Pa$_{2}$AlC$_{2}$ [P4/nmm, no. 129] by r2SCAN -> D$_{calc}$ 10.25 g/cc, E$_{compound}$ − E$_{competing}$ phases 43 meV per atom, cohesive energy 6.78 eV atom⁻¹, DOS(E$_{F}$) 0.70 per eV per atom
Sc$_{2}$Te$_{3}$ [R$\bar{3}$c, no. 167] by r2SCAN -> E$_{form}$ -1.4 eV atom⁻¹